{"formula": "Q³ α-cristobalite SiO₂(101) surface (4.9 SiOH nm⁻²)", "case": "band of the O-C stretch of CH3 bonded to O (the 2nd highest in wavenumber of 3 such; one mode per cell) at the reacting site before the step O-Hf(OMe)3* + H2O → O-Hf(OH)(OMe)2* + MeOH (earlier: Hf(OMe)4 monomer binds at O-H and loses OMe as MeOH), cell area 1.6 nm²", "xc": "DFT (PBEsol)", "remark": "not checked against measurements; rough, from few k-points", "sum of the two in-plane components of the infrared intensity per cell [km/mol]": 210}